According to HSE06 ΔSCF on r2SCAN+rVV10 geometries, a surface Zr atom (bonded to 6 O, and to C of the adsorbate; 0.9 Å below the adsorbate-free surface's top heavy atom) beside intact adsorbed AlMe2Cl on bare monoclinic-phase ZrO$_2$ ($\bar{1}$11) substrate (adsorbed at a surface density of 0.75 × 10¹⁴ per cm²) (remark: its lab check passed, but had no case like this; its calibration, in a metal, may not carry over; less sure for a transition metal in a compound) has a binding energy E$_b$ of the zirconium 3d5/2 level with respect to the vacuum level of the surface without adsorbates (calibrated to one measured line) of 186.95 eV.